Formula; Symmetry; Functional; Remark; top zone-centre optical mode [cm-1]
Ca5N2S2; C2/m; r2SCAN; without LO-TO splitting; 424
Ba2MgAs2 (barium magnesium arsenide); Cmc2_1; r2SCAN+rVV10; without LO-TO splitting; 255
Mg3CrN3; Cmcm; r2SCAN; "has imaginary modes; without LO-TO splitting"; 846
MgNi2Sn; Fm-3m; r2SCAN; without LO-TO splitting; 289
Lu; P63/mmc; r2SCAN; without LO-TO splitting; 108
PtSnSe4 (platinum tin selenide); P2/m; r2SCAN+rVV10; without LO-TO splitting; 234
NH4Cu(HSeO3)2Cl; Pnma; r2SCAN; "has imaginary modes; without LO-TO splitting"; 3412
Bi2Cu5B4O14; P-1; r2SCAN; without LO-TO splitting; 1400
Sr2BiZrO6 (strontium bismuth zirconium oxide); P2_1/c; r2SCAN; "has imaginary modes; without LO-TO splitting"; 680
Ag5VS4F2; Amm2; r2SCAN; without LO-TO splitting; 450
Sc2V2O7 (scandium vanadium oxide); Fd-3m; r2SCAN+U; "has imaginary modes; without LO-TO splitting"; 809
CuMg6MnO8 (copper magnesium manganese oxide); P4/mmm; r2SCAN+U; "has imaginary modes; without LO-TO splitting"; 609